formula & symmetry & system & functional & remark & energy of substitution [eV] \\
\hline
Al$_{3}$B$_{2}$P$_{4}$As & Cm & $\mathrm{Ge_{Al}}$ defect (next to 1 As and 3 P), site fraction 1/21 & DFT-HSE06 & doubtful: the cell isn't fully relaxed & 2.12 \\
Ca2Au4AgAl3 & C222 & Hg substituting for Al (5-fold site), 1 in 9 & r2SCAN+rVV10 & - & 0.80 \\
HfTi$_{6}$SiC$_{4}$ & P$\bar{6}$m2 & $\mathrm{Zr_{Ti}}$ defect (site 2 of 3), site fraction 1/24 & PET-OMAD-S (machine-learned potential) & - & 0.31 \\
ZrGeSSe3 & Cmc21 & Sc substituting for Zr, 1 in 6 & MACE-MPA-0+D3(BJ) (machine-learned potential) & - & 0.06 \\
Y$_{2}$S$_{2}$Se & Immm & $\mathrm{As_{S}}$ defect, site fraction 1/14 & DFT-HSE06 & doubtful: it includes the strain energy of another functional's geometry & 3.33 \\
HfZr$_{5}$P$_{6}$ & C2/m & $\mathrm{Ti_{Zr}}$ defect (site 3 of 3), site fraction 1/15 & PET-OMat-S (machine-learned potential) & - & 0.68 \\
pentaniobium trisilicide & Fmmm & $\mathrm{Ta_{Nb}}$ defect (11-fold site), site fraction 1/20 & DFT-PBEsol & - & 0.12 \\
RuAl$_{2}$ & I4/mmm & $\mathrm{Mg_{Al}}$ defect, site fraction 1/18 & SCAN & doubtful: it includes the strain energy of another functional's geometry & 1.05 \\